DFT results

Task: estimate the HSE12s result for the (010) facet of Sr$_2$AgAl intermetallic [#11] (4.7 Å film).
Answer: work function 2.7 eV

Q: What does DFT-r2SCAN give for a Bi$_{\mathrm{As}}$ center in a sheet of As1 Ni5 Te2 (1 in 4)?
A: The work function is 4.4 eV.